1. Mg2Pd5Al (Pbam): DFT-r2SCAN mean density of states in a window of roughly ±0.4 eV centred on E_F 0.225 states/eV per atom
2. CaAuZn2 (Cmcm), (010) surface, 9.9 Å film: DFT-r2SCAN surface formation energy 0.8 J/m²
3. (010) Cs2CaClI3 surface (Immm), t_film = 9.1 Å: SG4 (remark: doubtful: it includes the strain energy of another functional's geometry) surface formation energy 0.1 J/m²
4. Pt5In, (010)-cut slab, parent-cubic {110} orientation, with a thickness of about 8 Å: DFT-r2SCAN mean density of states in a window of roughly ±0.2 eV centred on E_F 1.134 states/eV per atom
5. Fe3Ge2 (R-3m): DFT-PBEsol mean density of states in a window of roughly ±0.2 eV centred on E_F 0.653 states/eV per atom, spin polarisation near the Fermi level -55.79 %, VRH shear modulus G 83.43 GPa, Hill-averaged Young's modulus 214.9 GPa, C11 327.8 GPa, C12 149.2 GPa
6. Pt2Ni3B2 (C2/m), neutral Ni vacancy (4-fold site), 35-atom cell, from the pure elements: vdW-DF2 (remark: doubtful: it includes the strain energy of another functional's geometry) E_f -0.5 eV
7. IrGe4 (P3121), point defect Re_{Ir}, 1 out of 6: DFT-r2SCAN mean density of states in a window of roughly ±0.4 eV centred on E_F 0.287 states/eV per atom
8. (010) double perovskite La2NiPtO6 surface, t_film = 8.5 Å: DFT-HSE06 calculated energy band gap 0.0 eV
9. YScCu (P4/nmm), (100) surface, 11.1 Å film: DFT-PBEsol mean density of states in a window of roughly ±0.2 eV centred on E_F 1.352 states/eV per atom
10. (100) PtNi2Cu5 surface (I4/mmm), t_film = 7.2 Å: DFT-r2SCAN surface formation energy 2.0 J/m²
11. Ti2Mo3S10 (Cm), 2D sheet, 1-layer slab: HSE06+D3(BJ) (remark: doubtful: it includes the strain energy of another functional's geometry) E_f -1.0 eV/atom
12. Ge3N4 (I-43d): DFT-HSE06 theoretical density 5.811 g/cm^3, average nearest-neighbour interatomic distance 1.841 Å, lattice parameter a 6.790 Å, Ge–neighbour distance averaged over the 8 closest atoms 2.508 Å; vs experimental value: Ge3N4 (rhombohedral, R-3): density 5.25 g/cm³ (pycnometry)
13. cubic yttrium(III) oxide (Ia-3), point defect Pb_{Y} (site 1 of 2), 1 out of 16: SOGGA (remark: doubtful: it includes the strain energy of another functional's geometry) energy of substitution 7.2 eV
14. Ti2InN (P63/mmc), Pt substituting for Ti, 1 in 16: r2SCAN+rVV10 energy of substitution 2.6 eV
15. Sc3AsS2 (P-3m1), point defect Si_{As}, 1 out of 4: DFT-HSE06 mean density of states in a window of roughly ±0.4 eV centred on E_F 0.331 states/eV per atom
16. LaYbH2O4 (Pm): TPSS (remark: doubtful: the cell and its end members may not have kept one structure) YbHO2–LaHO2 mixing energy (P21/m endmembers as reference) 28.28 meV atom⁻¹
17. CdHgZn6Te8 (Cm): DFT-HSE06 calculated largest gap near E_F 1.527 eV, calculated highest occupied to lowest unoccupied eigenvalue gap 1.527 eV
18. (010) Ru5Pt2 surface (Immm), t_film = 5.7 Å: DFT-HSE06 (remark: doubtful: it includes the strain energy of another functional's geometry) surface formation energy 3.0 J/m²
19. Y2Sc3InN6 (Pmmm), point defect Cd_{In}, 1 out of 4: DFT-HSE06 calculated largest gap near E_F 1.384 eV, calculated highest occupied to lowest unoccupied eigenvalue gap 0.000 eV
20. YNiO3 (yttrium nickelate) (R-3c), neutral point defect Ni_{Y}, 40-atom supercell, referenced to the pure elements: DFT-PBEsol (remark: doubtful: the cell's symmetry or starting geometry may have kept it from a lower structure) E_f 8.7 eV
21. CoCu (R-3m): DFT-r2SCAN cell volume per atom 11 Å³ per atom
22. Np (Pnma), (001) surface, 8.3 Å film: LDA+SOC mean density of states in a window of roughly ±0.2 eV centred on E_F 3.201 states/eV per atom
23. U4SbPN4 (Cmmm): rVV10 cell volume per atom 18 Å³ per atom
24. Ti3InO (Cmcm), neutral Ti-on-In antisite, 30-atom cell, from the pure elements: r2SCAN+D3(BJ)-ATM E_f 0.6 eV